1. NiGa2TeO6 (space group C2/c, #15), at a temperature of 600 K: r2SCAN+U median free path of the heat carriers 23 nm, median group velocity v_g of the heat carriers 2.8 km/s, median relaxation time of heat-carrying phonons 7.1 ps